DFT results

## CaTlSCl in R3m, #160
r²SCAN+rVV10 results
highest zone-centre vibration of the computed cell: 264.1 cm⁻¹

## KIO3 in Pmn21
DFT (r2SCAN) results
highest zone-centre vibration of the computed cell: 800.0 cm⁻¹

## HfZrN2Se in C2/m
hybrid DFT (HSE06) results
highest zone-centre vibration of the computed cell: 691.2 cm⁻¹
energy of mixing from Hf2N2Se and Zr2N2Se in the P-3m1 structure: 0.217 meV/atom

## PtSn in Pnma, #62
MACE-MPA-0 (machine-learned potential) results
highest zone-centre vibration of the computed cell: 171.3 cm⁻¹

## Cs2Rb2Br3I in Cmmm, #65
BEEF-vdW results
highest zone-centre vibration of the computed cell: 86.46 cm⁻¹
energy of mixing from Rb4Br3I and Cs4Br3I in the Cmmm structure: 6.413 meV/atom

## Ac2SeSTe in P3m1, #156
DFT (PBEsol) results
highest zone-centre vibration of the computed cell: 234.7 cm⁻¹
energy of mixing from Ac2S2Te and Ac2Se2Te in the P-3m1 structure: 13.88 meV/atom

## Ta3NiPt in Fmm2, #42
PET-OMat-S (machine-learned potential) results
highest zone-centre vibration of the computed cell: 196.4 cm⁻¹
energy of mixing from Ta3Ni2 and Ta3Pt2 in the I4/mmm structure: -11.66 meV/atom

## ordered GaAs0.25P0.75 in Amm2, #38
hybrid DFT (HSE06) results
highest zone-centre vibration of the computed cell: 393.5 cm⁻¹
energy of mixing from GaAs and GaP in the P42/mnm structure: 6.061 meV/atom